## Pb4SiGe5 (Imm2)
DFT-r2SCAN results
cell volume per atom: 30 Å3/atom